HfZrCrMo3 (space group No. 160) / MS-PBEl (remark: doubtful: the average over energy may be far from the value at the Fermi level itself, and can even change the other way) / density of states within about 0.2 eV of the Fermi energy: 0.568 states/eV per atom
L12 trinickel silicide / PBEsol+SOC / density of states within about 0.2 eV of the Fermi energy: 0.562 states/eV per atom / Fermi velocity averaged over the Fermi surface: 1.472 10⁵ m/s